Computed values

r2SCAN+rVV10 run on Sr2InUS6 (space group R3) finished: me* in the ab plane = 1.6 m₀
r2SCAN shifted to the HSE06 gap run on NaZnAlF6 (space group P-31c) finished: direct optical absorption onset E_onset at 1 μm⁻¹ = 9.20 eV, calculated onset–gap separation (E_onset − E_gap) = 0.98 eV, direct optical absorption onset E_onset at 10 μm⁻¹ = 9.61 eV, direct absorption coefficient at 589 nm = 0.00 per μm, ideal solar cell efficiency η (thickness L = 0.5 μm, direct absorption) = 0.0 %
r2SCAN run on Sr3NiGa10 (space group Pmmm) finished: Sr 4d projected DOS at the Fermi level (states/eV per Sr atom) = 0.47, Ni 3d projected DOS at the Fermi level (states/eV per Ni atom) = 0.30, Ga 4s projected DOS at the Fermi level (states/eV per Ga atom) = 0.025, Ga 4p projected DOS at the Fermi level (states/eV per Ga atom) = 0.33
r2SCAN run on CaIr6Ga12 (space group R-3m), 193Ir Mössbauer spectrum finished: Ir isomer shift relative to Ir metal = -0.11 mm/s